First-principles data

dissociative electron attachment to gas-phase SnOBr₂ yielding O⁻ and SnBr₂
functional: r2SCAN-D4//ωB97X-D3(BJ)
remark: not checked against measurements
reaction threshold energy from thermochemistry at 0 K: 1.06 eV

the gas-phase ion-pair formation e⁻ + SeOBr → SeBr⁺ + O⁻ + e⁻
functional: ωB97M-V//ωB97X-D3(BJ)
remark: not checked against measurements
reaction threshold energy from thermochemistry at 0 K: 11.40 eV

wurtzite AlN (P63mc), O on N's site next to a vacancy of Al, charge 0, spin 1, about Cs symmetry, nucleus: Al with 4 N at 1.82 to 1.92 Å, 3.14 Å from the atom with the most spin, mean of 2 alike
functional: r2SCAN on HSE06 geometries
remark: the isotropic part lacks core polarization
isotropic component of the aluminum-27 hyperfine interaction: -5.98 MHz
²⁷Al dipolar hyperfine coupling b (A∥ = a_iso + 2b): -0.25 MHz

low-density a-InGaZnO₄ (ρ = 5.53 g/cm³), Ga atom (bonded to 5 O; 3.34 Å from the defect) at an O vacancy holding two H (charge 0; as two H on metals; the missing O was bonded to 1 In and 2 Ga; nearest metals Ga at 1.6 Å, In at 2.2 Å, Ga at 2.5 Å, Zn at 2.9 Å and Ga at 3.6 Å)
functional: LAK on r2SCAN geometries
remark: such values missed their lab check; a learned potential made the glass
⁷¹Ga quadrupolar coupling constant C_Q: 20.2 MHz

ion-pair production in the gas phase (e + CF₃CH₂ → CF₃⁺ + CH₂⁻ + e), parent molecule: 2,2,2-trifluoroethyl radical
functional: r2SCAN-D4//ωB97X-D3(BJ)
remark: not checked against measurements
reaction threshold energy from thermochemistry at 0 K: 12.95 eV

aqueous ligand substitution [FeF₅(H₂O)]²⁻ + F⁻ → [FeF₆]³⁻ + H₂O
functional: r2SCAN-D4/SMD//B3LYP-D4 with no outer waters
remark: the same calculation in ωB97M-V/SMD missed its lab check; the method's mean absolute error on like measurements is 8.8 log units
log10 of the stability constant at 25 °C: 5.4

a-SiO₂ slab with 4.1 surface OH per nm², tricarbonyl(trimethylenemethane)ruthenium adsorbed on a full inhibitor layer of 1,2,4-triazole (bound by triazole + OH* → C2H2N3* + H2O; 3.4 per nm²), 1.45 nm² periodic slab model
functional: transition-state theory on optB88-vdW//r2SCAN+rVV10
remark: not checked against measurements; one patch of a glass that a learned potential made; the slab has a lower form; with estimated vibrations
molecular desorption activation energy from the local Arrhenius slope at 250 °C: 0.65 eV
log10 of the rate constant for non-dissociative desorption in s⁻¹ at 150 °C: 9.7
log10 of the rate constant for non-dissociative desorption in s⁻¹ at 250 °C: 11.3
log10 of the rate constant for non-dissociative desorption in s⁻¹ at 350 °C: 12.3

hydroxylated α-Al₂O₃(0001) slab carrying 15.3 bridging OH groups per square nanometer of surface, N atom (bonded to 2 C and Zr) of intact adsorbed Zr(NMe2)4, 0.73 nm⁻² coverage
functional: HSE06 ΔSCF on r2SCAN+rVV10 geometries
remark: its lab check passed, but had no case like this
N 1s core-level binding energy (CLBE, from the surface's pre-adsorption vacuum level, aligned to one measured peak): 401.50 eV

the third transition state in the aqueous cleavage of the Si-O bond of Si((CH2)3NH2)(OH)2-OSiH3 (a cluster model of a low-k film or a silane's monolayer) by water, 3 further explicit waters, in pure water, associative path; at this point: Si-O breaks
functional: B3LYP-D4/C-PCM
interatomic distance r(Si-O) for the bond to the departing group: 2.286 Å
imaginary frequency magnitude: 172 cm⁻¹

gas-phase dissociation V(O)Me2 → V(O)Me + CH3
functional: r2SCAN-D4//ωB97X-D3(BJ)
remark: not checked against measurements
BDE(0 K): 2.57 eV

hexagonal Co (No. 194), Fe substituting for Co at the basal ⟨a⟩ edge dislocation, b = 1/3⟨11-20⟩, ξ ∥ ⟨1-100⟩, gliding on (0001), periodic images of the defect 8.7 Å apart along the line
functional: r2SCAN on RPBE geometries
remark: this method missed its lab check in other metals; this method wrongly puts fcc cobalt below hcp
Eb to the dislocation, positive if attractive: 0.20 eV

the gas-phase dissociative ionization e⁻ + CHF2Br → CHF2 + Br⁺ + 2 e⁻
functional: r2SCAN-D4//ωB97X-D3(BJ)
reaction threshold energy from thermochemistry at 0 K: 14.70 eV

CCHO(ads) on Ir(211)
functional: rev-vdW-DF2
remark: this method missed its lab check
ΔEf (vs. CH₄(g), H₂O(g), H₂(g)): 2.06 eV

hydroxylated (1̄11) surface of monoclinic HfO₂ with 2.3 terminal and 2.3 bridging OH groups per nm², Hf atom (in C11H13Hf; bonded to 11 C, and to O of the surface) of the adsorbed product of the step O-H* + HfCp2Me2 → O-Hf(C5H5)2Me* + CH4, 0.76 nm⁻² coverage
functional: r2SCAN ΔSCF on r2SCAN+rVV10 geometries
remark: not checked against measurements; the product may have lower forms; less sure for a transition metal in a compound
core-level Hf 4f7/2 binding-energy shift (relative to Hf bonded to 12 C in gaseous HfCp2Me2): -0.29 eV
initial-state part of the Hf 4f7/2 shift (relative to Hf bonded to 12 C in gaseous HfCp2Me2): 0.63 eV
final-state (screening) part of the Hf 4f7/2 shift (relative to Hf bonded to 12 C in gaseous HfCp2Me2): -0.92 eV

surface reaction MoO₂F₂(ads) + SiH₃(ads) → MoO₂F(ads) + SiH₃F(ads) on Mo(110)
functional: harmonic transition-state theory on optB88-vdW//rev-vdW-DF2
remark: the same calculation in rev-vdW-DF2 missed its lab check on barriers; only an estimate, as no saddle converged
lg(kf/s⁻¹) at 200 °C, site-normalised, unit coverages: 6.4
lg(kf/s⁻¹) at 300 °C, site-normalised, unit coverages: 7.5
lg(kf/s⁻¹) at 400 °C, site-normalised, unit coverages: 8.3
log10 of the reverse rate constant in s⁻¹ at 300 °C, per site at unit coverages: 3.9

bare Ru(0001) surface, reaction HfCl4 → HfCl3* + Cl* at a full inhibitor layer of iodoethane (bound by EtI → C2H4* + I* + ½ H2; 2.5 per nm²), less one molecule per cell,, 1.57 nm² supercell, gas pressure 10 Pa
functional: transition-state theory on rev-vdW-DF2//r2SCAN+rVV10
remark: not checked against measurements; from a constrained structure, not a true saddle; with estimated vibrations
Arrhenius Ea of the reaction from the adsorbed state at 250 °C: 0.47 eV
base-10 logarithm of the unimolecular rate constant from the adsorbed state in s⁻¹ at 250 °C: 8.6
log10(k_rev/s⁻¹) at 250 °C: 9.1
log10 of forward reaction events per site per second at 250 °C, disregarding the reverse reaction: 4.1

diamond (C), Si_{C}-N_{C} pair, most stable geometry for each charge state
functional: HSE06
(+/0) defect level above the top of the valence band: 3.48 eV
pressure dependence of the (+1/0) level above EV, d(ET − EV)/dP: 12 meV/GPa
pressure coefficient of the energy separation from the (+1/0) level up to the CBM: -6 meV/GPa

La,Al-codoped polar orthorhombic (Pca2_1) ZrO₂ with La on 6.25% and Al on 6.25% of the cation sites and compensating vacancies on 3.12% of the O sites, fully relaxed Zr₂₈La₂Al₂O₆₂ supercell, one special quasi-random structure
functional: r2SCAN+rVV10
remark: the polar phase is strongly distorted
effective coordination of La atoms: 7.0
average bond distance of La to its bonded neighbors: 2.406 Å
effective coordination of Zr atoms: 6.4
average bond distance of Zr to its bonded neighbors: 2.137 Å
effective coordination of Al atoms: 4.7
average bond distance of Al to its bonded neighbors: 1.868 Å

a-InGaZnO (In:Ga:Zn = 2:1:1), In atom (with a share of the trapped electrons; neighbours O at 2.17, 2.18 and 2.44 Å; H at 2.10 Å; nearest metal In at 3.03 Å; 1.89 Å from the defect) at an O vacancy holding one H (charge -1; as H on metal; the missing O was bonded to 2 In and 1 Ga; nearest metals In at 1.9 Å, Ga at 2.1 Å, In at 2.3 Å, Zn at 2.7 Å and Zn at 3.2 Å)
functional: r2SCAN ΔSCF
remark: not checked against measurements; a learned potential made the glass; it may ionize in a larger cell; metals trap two of the electrons, and in HSE06 such forms are almost never as stable as charge +1; without the cell's charged background, about 0.2 eV higher per unit of positive charge
In 3d core-level binding energy shift relative to the In average in the defect-free film: -0.41 eV

Mn single atom on freestanding graphene with a one-hexagon pore whose 6 edge atoms are singly passivated by F, as adsorbed
functional: r2SCAN+rVV10
Bader charge of Mn: 0.69 e
m_Hirshfeld(Mn): 5.28 μB
M_tot: 5 μB
shortest Mn-C distance: 2.11 Å

gaseous ZrBr3, 10 Pa in 100 Pa of N2
functional: unimolecular rate theory on ωB97M-V//PBE0-D3(BJ)
remark: this method missed its lab check on main-group rates; a ground state's spin is unsure
upper bound on the total one-step unimolecular decomposition rate constant, as log10(k/s⁻¹), at 100 °C: -45.6
upper bound on the total one-step unimolecular decomposition rate constant, as log10(k/s⁻¹), at 200 °C: -33.3
upper bound on the total one-step unimolecular decomposition rate constant, as log10(k/s⁻¹), at 300 °C: -25.3
upper bound on the total one-step unimolecular decomposition rate constant, as log10(k/s⁻¹), at 400 °C: -19.8

diamond cubic Si (Fd-3m), vacancy of Si next to a vacancy of Si, charge -1, spin 1/2, about Cs symmetry, nucleus: Si with 3 Si at 2.36 to 2.40 Å, 3.58 Å from the atom with the most spin, mean of 2 alike
functional: PBEsol on HSE06 geometries
remark: the ground state is unsure; may not be the lowest state of this charge; another electronic state than HSE06's; may be spin-contaminated; not the lowest state that a search found; the isotropic part lacks core polarization
²⁹Si isotropic hyperfine coupling constant: -227 MHz
axial component b of the ²⁹Si hyperfine tensor (A∥ = a + 2b): -11.3 MHz

gas-phase MoH₂F₂ fragmenting into MoHF₂ and atomic hydrogen
functional: ωB97M-V//ωB97X-D3(BJ)
remark: not checked against measurements; a ground state's spin is unsure
BDE(0 K): 2.58 eV

w-Al₀.₆₇Sc₀.₃₃N:Ga with Ga at 25% of cation sites, stress-free, single Al₂₀Sc₁₆Ga₁₂N₄₈ special quasirandom structure, lowest-barrier path found without constraints for polarization reversal in 48 formula units
functional: r2SCAN+rVV10
cell volume per cation at the saddle point: 23.77 Å^3
(c/a)_TS: 1.531
calculated band gap Eg (at the transition state): 3.2 eV

a-InGaZnO (In:Ga:Zn = 1:1:2), O atom (bonded to 1 In, 1 Ga and 2 Zn; 3.53 Å from the defect) at interstitial H (charge +1; as a hydroxyl; nearest metals Zn at 2.5 Å, Zn at 2.6 Å, In at 2.8 Å, Zn at 2.8 Å and Zn at 2.9 Å)
functional: HSE06 on r2SCAN geometries
remark: such values missed their lab check; a learned potential made the glass; the sign means little, as η is near 1
oxygen-17 quadrupolar coupling C_Q: -2.68 MHz

4H-SiC (No. 186), P_{Si}-O_{C} pair, 4H polytype, charge +2, spin 1/2, on the hexagonal site of C and the quasi-cubic site of Si, about Cs symmetry, nucleus: C with 4 Si at 1.88 to 1.89 Å, 4.58 Å from the atom with the most spin
functional: DD-PBE0 on HSE06 geometries
isotropic ¹³C hyperfine coupling constant: 11.9 MHz
dipolar part of the ¹³C hyperfine interaction, (A∥ − A_iso)/2: 2.13 MHz
net spin within the atom's Voronoi cell: 0.020 electrons

Y- and Ta-codoped o-ZrO₂ (Pca2₁), Y at 3.12% and Ta at 3.12% of the cation sublattice, cell and ions relaxed to zero stress, single Zr₃₀YTaO₆₄ SQS cell, single-domain state, 1 along the long axis, 3 along P measured from the fluorite phase
functional: HSE06
remark: not checked against measurements
elastic tensor component C11: 341 GPa
elastic tensor component C22: 399 GPa
elastic tensor component C33: 391 GPa
elastic tensor component C23: 129 GPa
elastic tensor component C13: 97 GPa
elastic tensor component C12: 131 GPa

clean TiN (100) facet, tricarbonyl(1,3-cyclohexadiene)ruthenium adsorbed on a full inhibitor layer of butanal (bound by butanal → C4H7O* + ½ H2; 5.6 per nm²), less one molecule per cell,, 1.78 nm² periodic slab model
functional: r2SCAN+rVV10
remark: not checked against measurements; its electronic state is in doubt
adsorption energy of the intact molecule, negative when bound: -0.63 eV

gas-phase dissociative ionization e⁻ + TaMe2 → TaMe + CH3⁺ + 2 e⁻
functional: ωB97M-V//ωB97X-D3(BJ)
remark: not checked against measurements
reaction threshold energy from thermochemistry at 0 K: 12.78 eV

GaAs, diffusion of interstitial fluorine, path: the lowest for long-range travel, charge -1
functional: HSE06
migration barrier: 1.02 eV

fourth transition state in the aqueous cleavage of the Si-C bond of SiF3-CH3 (a cluster model of a low-k organosilicate) by acid hydrolysis with H3O⁺, 3 further explicit waters, etchant at 1 mol/L, associative path; at this point: Si-O forms, Si-C breaks and 3 H transfers
functional: ωB97M-V/SMD//B3LYP-D4
Wiberg bond index of the Si–C bond to the leaving group: 0.46
IAO partial charge of the central Si: 2.00 e
IAO-derived partial atomic charge on the C being displaced: -0.89 e

S on Se's site in free-standing monolayer 1T-HfSe2
functional: rev-vdW-DF2
remark: not checked against measurements
formation energy when neutral (from α-S and solid Se): -0.46 eV